Computed values

Q: What does r²SCAN give for Al-site Cd (Cd_Al) in Rh6Al2B (space group Fm-3m, No. 225) (1 of 8 replaced)?
A: The density of states within about 0.4 eV of the Fermi energy is 0.718 states/eV per atom.

Q: What does r²SCAN give for Al-site In (In_Al) (8-fold site) in RuRh2Al3 (space group P4/mmm, No. 123) (1 of 12 replaced)?
A: The density of states within about 0.4 eV of the Fermi energy is 0.286 states/eV per atom.

Task: estimate the LDA result for V2Sn3Te10 (space group C2/m, No. 12).
Answer: density of states within about 0.4 eV of the Fermi energy 0.682 states/eV per atom

Task: estimate the mBEEF result for Ir-site Rh (Rh_Ir) (13-fold site) in Ir3Si (space group I4/mcm, No. 140) (16.7% Rh-doped).
Answer: density of states within about 0.4 eV of the Fermi energy 0.620 states/eV per atom

Task: estimate the AM05 result for Yb2MnSe4 (space group I4_1/amd, No. 141) (remark: 4f moments left out).
Answer: density of states within about 0.4 eV of the Fermi energy 0.026 states/eV per atom, spin polarisation near the Fermi level 52.64 % and maximum atom-resolved spin moment 4.126 μB

Task: estimate the HSEsol result for Sn-site Ge (Ge_Sn) in Y3RhPd2Sn3 (space group P31m, No. 157) (1 of 9 replaced).
Answer: density of states within about 0.4 eV of the Fermi energy 0.247 states/eV per atom

Task: estimate the r2SCAN+SOC result for Si-site Nb (Nb_Si) in Mn5Si3-type Y5Si3 (1 of 12 replaced).
Answer: density of states within about 0.4 eV of the Fermi energy 0.633 states/eV per atom

Task: estimate the r²SCAN result for BaAu2Ga2 (space group P4/nmm, No. 129).
Answer: density of states within about 0.4 eV of the Fermi energy 0.515 states/eV per atom

Q: What does PBEsol give for TaVPt14 (space group P4/mmm, No. 123)?
A: The density of states within about 0.4 eV of the Fermi energy is 0.982 states/eV per atom.

Q: What does PBEsol give for Y4Ga2SnGe3 (space group Cm, No. 8)?
A: The density of states within about 0.4 eV of the Fermi energy is 0.488 states/eV per atom, the GH is 41.32 GPa, the Young's modulus (Voigt–Reuss–Hill average) is 105.5 GPa, the highest Γ-point phonon frequency of the simulation cell is 223.1 1/cm, the energy of mixing ΔE_mix (reference states: Y2GaGe2 and Y2GaSn2, both in space group Immm) is 18.07 meV/atom and the Hill-averaged Poisson ratio is 0.276.

Q: What does PBEsol give for MnAu3Al2 (space group C2/m, No. 12) (remark: not the ground state)?
A: The density of states within about 0.4 eV of the Fermi energy is 0.382 states/eV per atom, the spin polarisation near the Fermi level is -28.91 % and the maximum atom-resolved spin moment is 3.800 μB.

Q: What does WC give for a neutral missing Co atom (v_Co) (next to 11 Co and 1 Cu) in Co8Cu (space group I4/mmm, No. 139) (periodic cell with 27 atoms)?
A: The density of states within about 0.4 eV of the Fermi energy is 1.099 states/eV per atom, the spin polarisation near the Fermi level is -66.27 %, the total magnetization of the cell is 37.69 μB and the maximum atom-resolved spin moment is 1.702 μB.

Task: estimate the r2SCAN+D3(BJ)-ATM result for N-site Cl (Cl_N) (site 1 of 5) in TaW3MoN5 (space group P3m1, No. 156) (1 of 20 replaced).
Answer: density of states within about 0.4 eV of the Fermi energy 0.426 states/eV per atom

Task: estimate the PBEsol result for Mo-site Na (Na_Mo) in TaMoN (space group P4/nmm, No. 129) (1 of 8 replaced).
Answer: density of states within about 0.4 eV of the Fermi energy 0.364 states/eV per atom

Q: What does MVS give for a neutral missing Yb atom (v_Yb) in Yb2Pd2In (space group P4/mbm, No. 127) (periodic cell with 40 atoms) (remark: doubtful)?
A: The density of states within about 0.4 eV of the Fermi energy is 0.417 states/eV per atom.

Q: What does PBEsol give for Ca substituting for La in MgLaIr2Ge2 (space group P-3m1) (1 in 6)?
A: The density of states within about 0.4 eV of the Fermi energy is 0.478 states/eV per atom.